Crystal; System; Functional; Remark; Result
loss of one O atom from adsorbed MoOCl4 to the Mo(110) surface, leaving MoCl4* and O*, at a C2H5 precoverage of 3.6 per nm²; lateral cell area: 1.12 nm²; rev-vdW-DF2; "this method missed its lab check on clean surfaces' barriers; the layer rearranges into a higher form than its reference, and a lower one may exist; an adsorbed state may be short-lived; it may split as it lands; the barrier may be too high, as the path starts above the reactants' lowest state"; intrinsic activation energy of the surface step, from the adsorbed reactant 0.54 eV
bond scission of adsorbed C2H4 that gives CH2CH* and H* on ruthenium (0001); -; rev-vdW-DF2; this method missed its lab check; "intrinsic activation energy of the surface step, from the adsorbed reactant 0.28 eV; saddle-point energy with respect to the gaseous reactant -1.17 eV"
SiF* → F* + Si* on Rh(211); -; optB88-vdW//rev-vdW-DF2; the same calculation in rev-vdW-DF2 missed its lab check; intrinsic activation energy of the surface step, from the adsorbed reactant 1.73 eV
the reaction CHCC(C)CHCHC* → CHCCCHCHC* + C* on Ir(211); -; r²SCAN+rVV10//rev-vdW-DF2; "the same calculation in rev-vdW-DF2 missed its lab check; a much lower path may exist"; intrinsic activation energy of the surface step, from the adsorbed reactant 1.65 eV